Formula; Space group; Case; Functional; Phonon thermal conductivity in the direction of highest conductivity at 300 K from HSE06 Boltzmann transport calculations [W m⁻¹ K⁻¹]; Average isotopically pure lattice thermal conductivity at 300 K (BTE, HSE06) [W m⁻¹ K⁻¹]; 4ph share of the total scattering rate of heat-carrying phonons at 300 K (HSE06 phonon BTE) [%]; Phonon MFP at 50% of cumulative κL at 300 K from the HSE06 Boltzmann transport equation [nm]; Lattice thermal conductivity along the a axis at 300 K from the Boltzmann transport equation with HSE06 [W m⁻¹ K⁻¹]; Phononic thermal conductivity κph parallel to the crystallographic b axis at 300 K from the BTE at the HSE06 level [W m⁻¹ K⁻¹]
Zn₂SnSiP₄; I4̄, #82; temperature: 300; HSE06; 28.24; 28.76; 7.8; 519.1; 28.24; 28.24